DFT results

Compound  Space group  Theory  Result
CuFeIO6  Pc  r²SCAN  O 2p orbital occupancy per atom 4.9; barycentre of the filled part of the O 2p band referenced to the valence band edge Ev -3.91 eV
Sr6Pd2O  P2_1/c  r²SCAN  Pd 4d orbital occupancy per atom 9.7; mean energy of the filled palladium 4d states measured from the Fermi level -2.75 eV; O 2p orbital occupancy per atom 5.4; mean energy of the filled oxygen 2p states measured from the Fermi level -4.25 eV
Sr2Rh3PdBi4  P-4m2  r²SCAN+rVV10  Rh 4d orbital occupancy per atom 8.6; mean energy of the filled rhodium 4d states measured from the Fermi level -2.15 eV; Pd 4d orbital occupancy per atom 9.4; mean energy of the filled palladium 4d states measured from the Fermi level -3.15 eV; Bi 6s orbital occupancy per atom 1.7; mean energy of the filled bismuth 6s states measured from the Fermi level -11.43 eV
NaScCr2O8·2H2O  C2/c  r²SCAN  H 1s orbital occupancy per atom 0.3; barycentre of the filled part of the H 1s band referenced to the valence band edge Ev -6.89 eV
Y3InO  P6_3/mmc  r²SCAN  O 2p orbital occupancy per atom 4.9; mean energy of the filled oxygen 2p states measured from the Fermi level -6.27 eV
BiMnRhO6  P42nm  r²SCAN+U  Rh 4d orbital occupancy per atom 7.0; mean energy of the filled rhodium 4d states measured from the Fermi level -3.06 eV; O 2p orbital occupancy per atom 4.9; mean energy of the filled oxygen 2p states measured from the Fermi level -3.97 eV
Y4Ni3Pt  Pm  r²SCAN  Y 4d orbital occupancy per atom 2.1; mean energy of the filled yttrium 4d states measured from the Fermi level -2.15 eV; Ni 3d orbital occupancy per atom 8.9; mean energy of the filled nickel 3d states measured from the Fermi level -1.73 eV; Pt 5d orbital occupancy per atom 9.0; mean energy of the filled platinum 5d states measured from the Fermi level -3.83 eV
Sr8Au3In4N5  Immm  r²SCAN  Au 5d orbital occupancy per atom 9.3; mean energy of the filled gold 5d states measured from the Fermi level -5.17 eV; In 5s orbital occupancy per atom 1.4; mean energy of the filled indium 5s states measured from the Fermi level -4.87 eV; In 5p orbital occupancy per atom 2.2; mean energy of the filled indium 5p states measured from the Fermi level -2.15 eV
RbGaH2AsO4F3  C2/c  r²SCAN  Rb 4p orbital occupancy per atom 6.0; barycentre of the filled part of the Rb 4p band referenced to the valence band edge Ev -7.14 eV; Ga 4s orbital occupancy per atom 0.4; barycentre of the filled part of the Ga 4s band referenced to the valence band edge Ev -5.66 eV; Ga 4p orbital occupancy per atom 0.6; barycentre of the filled part of the Ga 4p band referenced to the valence band edge Ev -3.69 eV
Hf2Fe2CoIrAl2  P-4m2  r²SCAN  Ir 5d orbital occupancy per atom 8.0; barycentre of the filled part of the Ir 5d band referenced to the valence band edge Ev -3.54 eV; Al 3p orbital occupancy per atom 2.4; barycentre of the filled part of the Al 3p band referenced to the valence band edge Ev -3.43 eV
Zr2Co3Sn2  R3m  r²SCAN  Zr 4d orbital occupancy per atom 3.2; mean energy of the filled zirconium 4d states measured from the Fermi level -2.43 eV; Co 3d orbital occupancy per atom 7.9; mean energy of the filled cobalt 3d states measured from the Fermi level -1.98 eV; Sn 5s orbital occupancy per atom 1.3; mean energy of the filled tin 5s states measured from the Fermi level -8.37 eV
Sr2PdAgIn4  Amm2  r²SCAN  Pd 4d orbital occupancy per atom 9.4; mean energy of the filled palladium 4d states measured from the Fermi level -3.06 eV; Ag 4d orbital occupancy per atom 9.8; mean energy of the filled silver 4d states measured from the Fermi level -5.38 eV; In 5s orbital occupancy per atom 1.3; mean energy of the filled indium 5s states measured from the Fermi level -5.50 eV
KCdPuCl6  P-31c  r²SCAN+U  K 3p orbital occupancy per atom 6.0; barycentre of the filled part of the K 3p band referenced to the valence band edge Ev -12.68 eV; Cd 4d orbital occupancy per atom 10; barycentre of the filled part of the Cd 4d band referenced to the valence band edge Ev -7.82 eV; Pu 6d orbital occupancy per atom 1.7; Pu 5f orbital occupancy per atom 5.2
Co5(HPO4)2(PO4)2·4H2O  C2/c  r²SCAN+U  O 2p orbital occupancy per atom 5.1; barycentre of the filled part of the O 2p band referenced to the valence band edge Ev -3.83 eV
Ni14CuSn  Amm2  r²SCAN  Sn 5p orbital occupancy per atom 3.2; mean energy of the filled tin 5p states measured from the Fermi level -4.97 eV
La10Ge3Te3  P-62m  r²SCAN  La 5d orbital occupancy per atom 2.2; mean energy of the filled lanthanum 5d states measured from the Fermi level -1.62 eV; La 4f orbital occupancy per atom 0.1; mean energy of the filled lanthanum 4f states measured from the Fermi level -1.42 eV; Ge 4s orbital occupancy per atom 1.4; mean energy of the filled germanium 4s states measured from the Fermi level -7.78 eV
YMnCl6  C2  r²SCAN+U+rVV10  Y 4d orbital occupancy per atom 1.6; Mn 3d orbital occupancy per atom 5.1; barycentre of the filled part of the Mn 3d band referenced to the valence band edge Ev -3.98 eV; Cl 3p orbital occupancy per atom 5.4; barycentre of the filled part of the Cl 3p band referenced to the valence band edge Ev -2.26 eV
La6Au2CO  P2_1/c  r²SCAN  C 2p orbital occupancy per atom 3.1; mean energy of the filled carbon 2p states measured from the Fermi level -1.81 eV; O 2p orbital occupancy per atom 4.8; mean energy of the filled oxygen 2p states measured from the Fermi level -4.81 eV
Ca2SnO4  P4_2/ncm  r²SCAN  Sn 5s orbital occupancy per atom 0.6; barycentre of the filled part of the Sn 5s band referenced to the valence band edge Ev -6.30 eV; Sn 5p orbital occupancy per atom 0.9; barycentre of the filled part of the Sn 5p band referenced to the valence band edge Ev -3.37 eV; O 2p orbital occupancy per atom 5.2; barycentre of the filled part of the O 2p band referenced to the valence band edge Ev -1.45 eV
Sr3Au2In4  C2/m  r²SCAN  Au 5d orbital occupancy per atom 9.7; mean energy of the filled gold 5d states measured from the Fermi level -4.40 eV; In 5s orbital occupancy per atom 1.3; mean energy of the filled indium 5s states measured from the Fermi level -5.39 eV; In 5p orbital occupancy per atom 2.6; mean energy of the filled indium 5p states measured from the Fermi level -1.91 eV
PdC10N2H10Cl4  C2/m  r²SCAN+rVV10  N 2p orbital occupancy per atom 3.2; barycentre of the filled part of the N 2p band referenced to the valence band edge Ev -7.39 eV; H 1s orbital occupancy per atom 0.6; barycentre of the filled part of the H 1s band referenced to the valence band edge Ev -7.02 eV; Pd 4d orbital occupancy per atom 8.8; barycentre of the filled part of the Pd 4d band referenced to the valence band edge Ev -1.35 eV
Rb3NiF7  P4/mbm  r²SCAN+U  Rb 4p orbital occupancy per atom 6.0; barycentre of the filled part of the Rb 4p band referenced to the valence band edge Ev -7.82 eV; Ni 3d orbital occupancy per atom 7.7; barycentre of the filled part of the Ni 3d band referenced to the valence band edge Ev -4.89 eV; F 2p orbital occupancy per atom 5.6; barycentre of the filled part of the F 2p band referenced to the valence band edge Ev -2.68 eV
UCoAl4  P-62m  r²SCAN  U 6d orbital occupancy per atom 3.2; mean energy of the filled uranium 6d states measured from the Fermi level -3.02 eV; U 5f orbital occupancy per atom 3.0; mean energy of the filled uranium 5f states measured from the Fermi level -0.71 eV; Co 3d orbital occupancy per atom 8.0; mean energy of the filled cobalt 3d states measured from the Fermi level -2.04 eV
Ca2Pd2Zn3  C2/m  r²SCAN  Pd 4d orbital occupancy per atom 9.7; mean energy of the filled palladium 4d states measured from the Fermi level -3.23 eV; Zn 3d orbital occupancy per atom 10; mean energy of the filled zinc 3d states measured from the Fermi level -7.33 eV
Cr5NiIr6  Immm  r²SCAN  Cr 3d orbital occupancy per atom 5.0; mean energy of the filled chromium 3d states measured from the Fermi level -2.12 eV; Ni 3d orbital occupancy per atom 8.7; mean energy of the filled nickel 3d states measured from the Fermi level -2.22 eV; Ir 5d orbital occupancy per atom 7.9; mean energy of the filled iridium 5d states measured from the Fermi level -3.35 eV
La2Ir3ZnSb4  P-4m2  r²SCAN  La 5d orbital occupancy per atom 2.2; mean energy of the filled lanthanum 5d states measured from the Fermi level -2.59 eV; La 4f orbital occupancy per atom 0.2; mean energy of the filled lanthanum 4f states measured from the Fermi level -1.60 eV; Ir 5d orbital occupancy per atom 8.3; mean energy of the filled iridium 5d states measured from the Fermi level -2.83 eV
SrZn3Sn3  R-3m  r²SCAN  Zn 3d orbital occupancy per atom 10; mean energy of the filled zinc 3d states measured from the Fermi level -7.59 eV; Sn 5s orbital occupancy per atom 1.7; mean energy of the filled tin 5s states measured from the Fermi level -6.95 eV; Sn 5p orbital occupancy per atom 3.2; mean energy of the filled tin 5p states measured from the Fermi level -2.48 eV
Pt3AgB  Imm2  r²SCAN  Pt 5d orbital occupancy per atom 8.9; mean energy of the filled platinum 5d states measured from the Fermi level -3.51 eV; Ag 4d orbital occupancy per atom 9.9; mean energy of the filled silver 4d states measured from the Fermi level -4.07 eV; B 2p orbital occupancy per atom 2.5; mean energy of the filled boron 2p states measured from the Fermi level -5.48 eV
Ag2PbPdBr8  P2/m  r²SCAN+rVV10  Ag 4d orbital occupancy per atom 9.8; mean energy of the filled silver 4d states measured from the Fermi level -2.98 eV; Pb 6s orbital occupancy per atom 2.0; mean energy of the filled lead 6s states measured from the Fermi level -6.82 eV; Pb 6p orbital occupancy per atom 1.4; Pd 4d orbital occupancy per atom 8.6
Y2Co2Zn15  R-3m  r²SCAN  Y 4d orbital occupancy per atom 2.9; mean energy of the filled yttrium 4d states measured from the Fermi level -2.07 eV; Co 3d orbital occupancy per atom 8.0; mean energy of the filled cobalt 3d states measured from the Fermi level -2.01 eV; Zn 3d orbital occupancy per atom 10; mean energy of the filled zinc 3d states measured from the Fermi level -7.70 eV
BaRu(BO3)2  R-3c  r²SCAN  Ba 5p orbital occupancy per atom 5.9; barycentre of the filled part of the Ba 5p band referenced to the valence band edge Ev -12.17 eV; Ru 4d orbital occupancy per atom 5.8; barycentre of the filled part of the Ru 4d band referenced to the valence band edge Ev -3.89 eV; B 2p orbital occupancy per atom 1.0; barycentre of the filled part of the B 2p band referenced to the valence band edge Ev -6.29 eV
Rb4LaCe3S8  R-3m  r²SCAN+rVV10  Ce 4f orbital occupancy per atom 1.2; barycentre of the filled part of the Ce 4f band referenced to the valence band edge Ev -0.31 eV; S 3p orbital occupancy per atom 4.9; barycentre of the filled part of the S 3p band referenced to the valence band edge Ev -2.98 eV